Simulation summary

hybrid DFT (HSE06) run on BrCl2Si [C2/m, #12] finished: calculated energy band gap = 5.92 eV